Simulation summary

Task: estimate the r²SCAN result for tetragonal Ni9GaAl2 (space group P4/mmm).
Answer: calculated band gap 0.0 eV

Task: estimate the r²SCAN+rVV10 result for monoclinic LiPbAcTe3 (space group P21/m).
Answer: field gradient Vzz (Li) 0.029 ×10²¹ V/m², field gradient's asymmetry (Li) 0.65, quadrupole coupling size (Li) 0.028 MHz, highest NQR line (Li) 0.015 MHz, field gradient Vzz (Pb) -10.3 ×10²¹ V/m² and field gradient's asymmetry (Pb) 0.30

Task: estimate the r²SCAN+U+rVV10 result for tetragonal TlAgFeBr4 (space group I-4).
Answer: hole mass (in the ab plane) 2.1 m_e and hole mass (along c) 3.3 m_e

Q: What does r²SCAN give for LaAgGa5 (space group P4/mmm)?
A: The colour CIELAB (L*) is 88, the colour CIELAB (a*) is -2, the colour CIELAB (b*) is 5 and the colour CIELAB (C*) is 5.

Q: What does r²SCAN give for Y2Mn3Al9 (space group Cmcm)?
A: The electrons per atom (filled shells, Y 4d) is 2.4, the band centre from the Fermi level (filled shells, Y 4d) is -2.40 eV, the electrons per atom (filled shells, Mn 3d) is 5.8, the band centre from the Fermi level (filled shells, Mn 3d) is -2.72 eV, the electrons per atom (filled shells, Al 3p) is 2.2 and the band centre from the Fermi level (filled shells, Al 3p) is -3.48 eV.

Q: What does r²SCAN give for orthorhombic La2Re3B7 (space group Pcca)?
A: The mean Bader basin volume (La) is 19.4 Å³, the mean Bader basin volume (Re) is 16.2 Å³ and the mean Bader basin volume (B) is 9.2 Å³.

Q: What does r²SCAN give for orthorhombic MnAu3Ga (space group Cmcm)?
A: The states at Fermi level with spin-orbit coupling is 0.23 per eV per atom.

Task: estimate the r²SCAN result for cubic ZrB12 (zirconium dodecaboride) (space group Fm-3m).
Answer: nearest neighbours (B–B) 1.68 Å and nearest neighbours (Zr–B) 2.75 Å

Q: What does r²SCAN give for orthorhombic Sc3RhSi3 (space group Pnma)?
A: The mean Bader charge (Sc) is 1.51 e, the mean Bader charge (Rh) is -1.49 e and the mean Bader charge (Si) is -1.02 e.

Q: What does r²SCAN give for Zr3Co2Rh (space group Cmmm)?
A: The site moments (Co) is 1.60 μB and the site moments (Rh) is 0.19 μB.

Q: What does r²SCAN+rVV10 give for tetragonal La4Te7 (space group P-42m)?
A: The mean Bader basin volume (La) is 23.3 Å³ and the mean Bader basin volume (Te) is 39.4 Å³.

Task: estimate the r²SCAN result for BaAg2Al5 (space group Immm).
Answer: interband ε2 (0.5 eV) 31, interband ε2 (0.75 eV) 23, interband ε2 (1 eV) 20, interband ε2 (1.25 eV) 29, interband ε2 (1.5 eV) 28 and interband ε2 (2 eV) 36

Q: What does r²SCAN+rVV10 give for triclinic C5H10BrN3O (space group P-1)?
A: The elastic constant (C24) is -0.9 GPa, the elastic constant (C25) is -1.0 GPa, the elastic constant (C26) is -2.5 GPa, the elastic constant (C34) is -0.5 GPa, the elastic constant (C35) is 1.4 GPa and the elastic constant (C36) is 2.8 GPa.

Q: What does r²SCAN give for Fe3Co (space group P4/mmm)?
A: The colour CIELAB (L*) is 77, the colour CIELAB (a*) is 1, the colour CIELAB (b*) is 0.00 and the colour CIELAB (C*) is 1.

Q: What does r²SCAN give for K2(NO2)(NO3) (space group P1)?
A: The electron mass (normal to the bc plane) is 4.3 m_e, the electron mass (at 18° from c) is 6.2 m_e and the electron mass (at 18° from the normal to the ac plane) is 36 m_e.

Task: estimate the r²SCAN result for monoclinic Pd6AgAu2 (space group C2/m).
Answer: permittivity at 633 nm (ε1) -10 and permittivity at 633 nm (ε2) 17

Task: estimate the r²SCAN result for tetragonal HfVSi (space group I4/mmm).
Answer: plasma frequency 3.57 eV, rms Fermi velocity 4.37 ×10⁵ m/s, resistivity times mean free path 17.7 ×10⁻¹⁶ Ω m², lowest plasma frequency 2.73 eV, highest plasma frequency 3.92 eV and resistivity times mean free path along best axis 15.0 ×10⁻¹⁶ Ω m²

Q: What does HSE give for tetragonal Fe2Co2Ni2GaAl (space group P-4m2)?
A: The calculated gap of one spin is 1.63 eV.

Task: estimate the r²SCAN result for hexagonal SrNb2O6 (strontium metaniobate) (space group P63/mcm).
Answer: formation energy -3.1 eV per atom

Q: What does r²SCAN+rVV10 give for triclinic NaAg2NpCl8 (space group P-1)?
A: The magnetic moment is 0.2 μB per atom.

Task: estimate the r²SCAN+U+rVV10 shifted to the HSE06 gap result for monoclinic CaFe2Cl8 (space group C2/c).
Answer: onset of direct absorption at 1 per μm 3.68 eV, calculated onset above band gap 0.06 eV, onset of direct absorption at 10 per μm 3.82 eV, direct absorption at 589 nm 0.00 per μm and efficiency of an ideal solar cell 0.5 μm thick by direct absorption 0.6 %

Q: What does r²SCAN+rVV10 give for AcPSe (space group I4mm)?
A: The electrons per atom (filled shells, Ac 6d) is 1.9, the electrons per atom (filled shells, Ac 5f) is 0.4, the band centre from the valence band top (filled shells, Ac 5f) is -2.63 eV, the electrons per atom (filled shells, P 3p) is 3.5, the electrons per atom (filled shells, Se 4p) is 4.5 and the band centre from the valence band top (filled shells, Se 4p) is -2.55 eV.

Q: What does r²SCAN give for orthorhombic Ba3Bi2O (space group Pbam)?
A: The r2SCAN gap without the coupling is 0.42 eV.

Q: What does r²SCAN give for LaMoON2 (space group P21/c)?
A: The volume is 13 Å³ per atom.

Q: What does r²SCAN shifted to the HSE06 gap give for triclinic YAgW2O8 (space group P-1)?
A: The refractive index at long wavelengths is 2.18, the electronic permittivity is 4.75, the refractive index at 589 nm is 2.26, the birefringence at long wavelengths is 0.194, the birefringence at 589 nm is 0.229 and the Abbe number is 20.

Q: What does r²SCAN give for Li3ZrV2Se6 (space group C2/m)?
A: The nearest neighbours (V–Se) is 2.57 Å, the nearest neighbours (Li–Se) is 2.67 Å and the nearest neighbours (Zr–Se) is 2.67 Å.

Task: estimate the r²SCAN result for HfZr2N3 (space group P-3m1).
Answer: resistivity times mean free path along worst axis 8.28 ×10⁻¹⁶ Ω m²

Task: estimate the r²SCAN shifted to the HSE06 gap result for Mg30ZnNbO32 (space group P4/mmm).
Answer: calculated onset above band gap 3.25 eV, onset of direct absorption at 10 per μm 6.44 eV, direct absorption at 589 nm 0.00 per μm and efficiency of an ideal solar cell 0.5 μm thick by direct absorption 0.3 %

Task: estimate the r²SCAN+rVV10 result for monoclinic La6BiAs2S3 (space group C2/m).
Answer: interband ε2 (3 eV) 6.5 and interband ε2 (5 eV) 7.0

Q: What does r²SCAN give for tetragonal LaRh2IrB (space group P4/mmm)?
A: The net spin moment (with spin-orbit coupling) is 0.00 μB per formula unit.

Q: What does r²SCAN+U give for monoclinic AcCrRuO6 (space group C2)?
A: The electron mass (at 11° from the normal to the bc plane) is 3.3 m_e, the electron mass (along b) is 5.6 m_e and the electron mass (at 11° from c) is 13 m_e.

Q: What does r²SCAN+U+rVV10 give for Mg2MnBr6 (space group P-31m)?
A: The Curie Weiss temperature is -3.0 K.